Simulation summary

Calculations on a Ca(Cu) center in orthorhombic Cu2ZnSiS4 (substitution level 1/8) with r2SCAN+rVV10 (remark: doubtful: it includes the strain energy of another functional's geometry) yield a substitutional energy of -0.75 eV.